First-principles data

We ran r²SCAN on TiAlCoCu<sub>2</sub> in Cmcm and found that its calculated density is 6.906 g/cm3, its average distance from each atom to its closest neighbor is 2.510 Å, its lattice parameter a is 4.239 Å, its lattice constant b is 13.96 Å, its lattice parameter c is 4.241 Å and its average bond length from Ti to its 14 closest atoms is 2.713 Å. When Zn<sub>2</sub>SnPbAs<sub>2</sub>Sb<sub>2</sub> in C2 is calculated with r²SCAN, the calculated density is 6.073 g/cm3, the average distance from each atom to its closest neighbor is 2.578 Å, the lattice parameter a is 8.639 Å, the lattice constant b is 12.39 Å, the lattice parameter c is 6.122 Å and the angle β between the conventional lattice vectors a and c is 134.8 deg. When La<sub>4</sub>AlGa<sub>3</sub>O<sub>12</sub> in P-1 is calculated with PBEsol, the calculated density is 7.108 g/cm3, the average distance from each atom to its closest neighbor is 2.033 Å, the lattice parameter a is 5.445 Å, the lattice constant b is 5.475 Å, the lattice parameter c is 7.710 Å and the average bond length from Ga to its 6 closest atoms is 1.975 Å. When Hf5ZrN6 in P-6 is calculated with r²SCAN, the calculated density is 11.59 g/cm3, the average distance from each atom to its closest neighbor is 2.192 Å, the lattice parameter a is 5.395 Å, the lattice parameter c is 6.069 Å, the average bond length from Zr to its 3 closest atoms is 2.259 Å and the average bond length from Hf to its 3 closest atoms is 2.206 Å.